Computed values

Task: estimate the r²SCAN+rVV10 result for the reaction OH* + BuSH → SBu* + H2O (BuSH = butanethiol) on w-CoO(0001) with a bridging OH density of 5.7 × 10¹⁴ cm⁻² (Co native oxide model) (1.40 nm² cell).
Answer: r(Co–S) for the bond formed, product structure 2.37 Å